the reaction N2O* → NO* + N* on Ru(0001) precovered with 1.3 dmpd per nm² (1.59 nm² cell, dmpd: 2,4-dimethylpentadienyl) was studied in harmonic transition-state theory on RPBE//rev-vdW-DF2, where its log10 kf(200 °C) in s⁻¹ equals 11.6, its log10 kf(300 °C) in s⁻¹ equals 11.8, its log10 kf(400 °C) in s⁻¹ equals 12.0, its log10 kb (s⁻¹ per site, unit coverages) at 300 °C equals -7.3 and its decadic logarithm of the reactive sticking coefficient at 300 °C in the absence of blocking by the layer equals -1.3. dissociation of adsorbed O2 into 2 adsorbed O atoms on Rh(211) at an O precoverage of 7.5 nm⁻² (surface cell area 1.07 nm²) was studied in harmonic transition-state theory on rev-vdW-DF2 (remark: this method missed its lab check on clean surfaces' barriers; an adsorbed state may be short-lived; the layer rearranges into a higher form than its reference, and a lower one may exist; no saddle, as the path falls straight to the products), where its log10 kf(200 °C) in s⁻¹ equals 12.1, its log10 kf(300 °C) in s⁻¹ equals 12.1 and its log10 kf(400 °C) in s⁻¹ equals 12.2. Within harmonic transition-state theory on RPBE//rev-vdW-DF2, CH3CH2I* dissociation to C2H5* and I* on Ir(111) with 1.9 preadsorbed methylcyclopentadienyl groups per nm² (surface cell area 1.61 nm²) (remark: further bonds break past the saddle; the reactant is unbound in this method, so this means little) is found to have a log10 kf(200 °C) in s⁻¹ of 7.5, a log10 kf(300 °C) in s⁻¹ of 8.5 and a log10 kf(400 °C) in s⁻¹ of 9.1. Within harmonic transition-state theory on optB88-vdW//rev-vdW-DF2, the reaction Al(EtCp)(CH3)2* → Al(CH3)2* + (EtCp)* on Al/Ru-terminated RuAl(110) (remark: the same calculation in rev-vdW-DF2 missed its lab check on barriers; an adsorbate's ring lies on the surface, and has nearly left its metal; further bonds break past the saddle) is found to have a log10 kf(200 °C) in s⁻¹ of 12.5, a log10 kf(300 °C) in s⁻¹ of 12.8 and a log10 kf(400 °C) in s⁻¹ of 12.9. Al–F bond scission in AlF* to give Al* and F* on Al-terminated Ni2Al3(10-11) was studied in harmonic transition-state theory on rev-vdW-DF2 (remark: this method missed its lab check on barriers), where its log10 kf(200 °C) in s⁻¹ equals 6.0, its log10 kf(300 °C) in s⁻¹ equals 7.1, its log10 kf(400 °C) in s⁻¹ equals 7.9, its log10 kb (s⁻¹ per site, unit coverages) at 300 °C equals 5.6 and its log10 of the reaction probability per gas-surface collision at 300 °C equals 0.0. the reaction N2H4* → 2 NH2* on Mo(321) precovered with 1.2 C6H6 per nm² (1.67 nm² cell) was studied in harmonic transition-state theory on r2SCAN+rVV10//rev-vdW-DF2 (remark: the same calculation in rev-vdW-DF2 missed its lab check on clean surfaces' barriers; no saddle was found on the path), where its log10 kf(200 °C) in s⁻¹ equals 12.1, its log10 kf(300 °C) in s⁻¹ equals 12.3, its log10 kf(400 °C) in s⁻¹ equals 12.5 and its log10 kb (s⁻¹ per site, unit coverages) at 300 °C equals -21.7. Within harmonic transition-state theory on rev-vdW-DF2, the reaction Al(CH3CH(CH2)CH3)2Cl* → Al(CH3CH(CH2)CH3)2* + Cl* on Al/Cu-terminated θ-CuAl2(101) (remark: this method missed its lab check on barriers) is found to have a log10 kf(200 °C) in s⁻¹ of 12.3, a log10 kf(300 °C) in s⁻¹ of 12.4, a log10 kf(400 °C) in s⁻¹ of 12.5, a log10 kb (s⁻¹ per site, unit coverages) at 300 °C of 12.2 and a log10 of the reaction probability per gas-surface collision at 300 °C of 0.0. Within harmonic transition-state theory on r2SCAN+rVV10//rev-vdW-DF2, the reaction Al(hfac)Cl* → Al(hfac)* + Cl* on Al/Cu-terminated η2-CuAl(001) (axes b < c < a) (hfac: hexafluoroacetylacetonate) (remark: the same calculation in rev-vdW-DF2 missed its lab check on barriers) is found to have a log10 kf(200 °C) in s⁻¹ of 3.1, a log10 kf(300 °C) in s⁻¹ of 4.7, a log10 kf(400 °C) in s⁻¹ of 5.9 and a log10 kb (s⁻¹ per site, unit coverages) at 300 °C of 10.4. Within harmonic transition-state theory on rev-vdW-DF2, TiF4(ads) → TiF3(ads) + F(ads) on C54-TiSi2(131) (Si/Ti termination, a < b < c) (remark: this method missed its lab check on barriers; the barrier may be too low, as DFT didn't follow the whole path) is found to have a log10 kf(200 °C) in s⁻¹ of 9.7, a log10 kf(300 °C) in s⁻¹ of 10.3, a log10 kf(400 °C) in s⁻¹ of 10.6, a log10 kb (s⁻¹ per site, unit coverages) at 300 °C of 2.4 and a log10 of the reaction probability per gas-surface collision at 300 °C of 0.0. Within harmonic transition-state theory on optB88-vdW//rev-vdW-DF2, the reaction AlH3(N(CH3)3)* → AlH2(N(CH3)3)* + H* on Al/Ni-terminated NiAl(110) precovered with 2.1 PF3 per nm² (surface cell area 0.94 nm²) (remark: the same calculation in rev-vdW-DF2 missed its lab check on clean surfaces' barriers; may be too fast, as any rise to the separated fragments isn't counted) is found to have a log10 kf(200 °C) in s⁻¹ of 11.6, a log10 kf(300 °C) in s⁻¹ of 11.8, a log10 kf(400 °C) in s⁻¹ of 11.9 and a decadic logarithm of the reactive sticking coefficient at 300 °C in the absence of blocking by the layer of 0.0.